According to SevenNet-l3i5 (machine-learned potential), Zn5Se4Te (P3m1) has a lowest optical phonon at the zone centre (negative if imaginary) of 16.50 cm⁻¹.

According to r2SCAN meta-GGA, tetragonal CaO3Ti perovskite (uniaxial strain ε = +1.5% along [110]) has a lowest optical phonon at the zone centre (negative if imaginary) of -140.7 cm⁻¹.

According to DFT (PBEsol), GeLaRuSi (P21/m) has a lowest optical phonon at the zone centre (negative if imaginary) of 71.59 cm⁻¹.

According to r2SCAN meta-GGA, HfSiO4 (F-43m) (+2.4% uniaxial strain along [110]) has a lowest optical phonon at the zone centre (negative if imaginary) of 42.21 cm⁻¹, a mean electronic relative permittivity of 2.158 and a long-wavelength refractive index (mean over directions) of 1.469. Experiment gives unstrained HfSiO4 (phase not stated) an electronic permittivity of 3.8.